First-principles data

Formula, Space group, System, Method, Remark, Mean electron mass [electron masses]
Ag2GeS3, Cc, +3% biaxial strain in the (001) plane, r2SCAN, -, 0.17
rhombohedral KClF₆, "R3̄m, #166", -, vdW-DF3-opt1, doubtful, 1.95
rhombohedral BeCd₃TeSe₃, "R3m, #160", -, PBEsol, -, 0.10
cubic PbLa₂O₄, "Fd3̄m, #227", -, r2SCAN, -, 1.13
trigonal TiSnPtS₆, "P3m1, #156", cell parameters taken from ZrSnPtS₆, rev-vdW-DF2, doubtful: the gap is so narrow that the bands may be inverted, 0.99
monoclinic Ag₂SiS₃, "Cc, #9", cell parameters taken from Ag₂GeS₃, r2SCAN, -, 0.23
cubic CaSiO3 perovskite, Pm-3m, -1.5% biaxial strain in the (001) plane, HSE06, -, 0.39
cubic ordered Mg₀.₂₅Zn₀.₇₅Se, "P4̄3m, #215", -, r2SCAN, -, 0.15
C2H6Zn, P21/c, at 1 GPa, rVV10, -, 0.97
trigonal Zn₂Sc₂S₂Se₃, "P3̄m1, #164", -, HSE06+D3(BJ), -, 0.56
BaSrB2F10, Imm2, -, r2SCAN, -, 0.56
NaAg2AlF6, Fm-3m, -, HSE06, -, 0.51